formula & method & interface energy [J/m²] \\
\hline
TaV2 on CdTe(001) & r2SCAN & 0.31 \\